## tungsten molybdenum telluride W$_3$MoTe$_8$ (P-6m2)
r2SCAN+rVV10 and r2SCAN results
largest longitudinal e: 0.05 C/m²
largest longitudinal d: 0.4 pC/N
largest shear d: 0.9 pC/N
size of hydrostatic d: 0.0 pC/N
largest longitudinal g: 2.6 mV m/N
largest thickness coupling k2: 0.0 %

## Lu7YO12 (I212121)
DFT-r2SCAN results
largest longitudinal e: 0.02 C/m²
largest longitudinal d: 0.1 pC/N
largest shear d: 0.4 pC/N
size of hydrostatic d: 0.0 pC/N
largest longitudinal g: 1.2 mV m/N
largest thickness coupling k2: 0.0 %

## MgZrO$_3$ (magnesium zirconate) (R3c)
DFT-r2SCAN results
largest longitudinal e: 0.55 C/m²
largest longitudinal d: 4.1 pC/N
largest shear d: 9.3 pC/N
size of hydrostatic d: 3.6 pC/N
largest longitudinal g: 24.5 mV m/N
largest thickness coupling k2: 0.8 %

## BaCu2SiSeS3 (P1)
DFT-r2SCAN results
largest longitudinal e: 0.53 C/m²
largest longitudinal d: 15.6 pC/N
largest shear d: 38.7 pC/N
size of hydrostatic d: 4.1 pC/N
largest longitudinal g: 164 mV m/N
largest thickness coupling k2: 4.2 %

## potassium cadmium oxide K$_6$CdO$_4$ (P6$_3$mc)
DFT-r2SCAN results
largest longitudinal e: 0.24 C/m²
largest longitudinal d: 5.8 pC/N
largest shear d: 7.7 pC/N
size of hydrostatic d: 0.5 pC/N
largest longitudinal g: 73.0 mV m/N
largest thickness coupling k2: 1.2 %

## Mo$_2$SeS$_3$ (P3m1)
r2SCAN+rVV10 and r2SCAN results
largest longitudinal e: 0.13 C/m²
largest longitudinal d: 2.6 pC/N
largest shear d: 2.0 pC/N
size of hydrostatic d: 2.5 pC/N
largest longitudinal g: 48.0 mV m/N
largest thickness coupling k2: 0.6 %

## MoO$_3$ (molybdenum trioxide) (Pc)
DFT-r2SCAN results
largest longitudinal e: 4.34 C/m²
largest longitudinal d: 170 pC/N
largest shear d: 346 pC/N
size of hydrostatic d: 16.5 pC/N
largest longitudinal g: 182 mV m/N
largest thickness coupling k2: 66.2 %

## BeZnGe2As4 (I-4)
DFT-r2SCAN results
largest longitudinal e: 0.16 C/m²
largest longitudinal d: 1.2 pC/N
largest shear d: 2.4 pC/N
size of hydrostatic d: 0.0 pC/N
largest longitudinal g: 10.4 mV m/N
largest thickness coupling k2: 0.1 %

## LaMgFeSnO$_6$ (Pc)
r2SCAN+U and HSE06 results
largest longitudinal e: 0.79 C/m²
largest longitudinal d: 4.2 pC/N
largest shear d: 7.8 pC/N
size of hydrostatic d: 1.8 pC/N
largest longitudinal g: 18.8 mV m/N
largest thickness coupling k2: 0.8 %

## TlBe2(BO3)F2 (R32)
DFT-r2SCAN results
largest longitudinal e: 0.05 C/m²
largest longitudinal d: 0.3 pC/N
largest shear d: 0.6 pC/N
size of hydrostatic d: 0.0 pC/N
largest longitudinal g: 2.7 mV m/N
largest thickness coupling k2: 0.0 %

## CaYO2(O2) (Cm)
r2SCAN and HSE06 results
largest longitudinal e: 0.20 C/m²
largest longitudinal d: 2.5 pC/N
largest shear d: 5.5 pC/N
size of hydrostatic d: 0.5 pC/N
largest longitudinal g: 33.6 mV m/N
largest thickness coupling k2: 0.4 %

## silver magnesium aluminum telluride AgMg$_2$AlTe$_4$ (I-42m)
r2SCAN+rVV10 and r2SCAN results
largest longitudinal e: 0.14 C/m²
largest longitudinal d: 3.5 pC/N
largest shear d: 7.2 pC/N
size of hydrostatic d: 0.0 pC/N
largest longitudinal g: 48.4 mV m/N
largest thickness coupling k2: 0.4 %

## Ag$_6$Mo$_2$O$_7$ClF$_3$ (P3m1)
DFT-r2SCAN results
largest longitudinal e: 0.11 C/m²
size of hydrostatic d: 0.5 pC/N
largest thickness coupling k2: 0.2 %
largest clamped film e31f: 0.31 C/m²
largest harvesting figure: 0.86 GPa

## lanthanum gallium oxide La$_4$Ga$_6$O$_{15}$ (Ima2)
DFT-r2SCAN results
largest longitudinal e: 0.70 C/m²
largest longitudinal d: 10.2 pC/N
largest shear d: 25.8 pC/N
size of hydrostatic d: 1.0 pC/N
largest longitudinal g: 51.0 mV m/N
largest thickness coupling k2: 1.3 %

## BaLuFe4O7 (P2_1, No. 4)
r2SCAN+U and HSE06 results
largest longitudinal e: 0.85 C/m²
largest longitudinal d: 9.6 pC/N
largest shear d: 18.6 pC/N
size of hydrostatic d: 0.1 pC/N
largest longitudinal g: 63.7 mV m/N
largest thickness coupling k2: 2.8 %

## manganese indium gallium oxide MnIn$_2$GaO$_6$ (P1)
r2SCAN+U and HSE06 results
largest longitudinal e: 1.96 C/m²
largest longitudinal d: 10.1 pC/N
largest shear d: 12.0 pC/N
size of hydrostatic d: 7.1 pC/N
largest longitudinal g: 58.6 mV m/N
largest thickness coupling k2: 9.8 %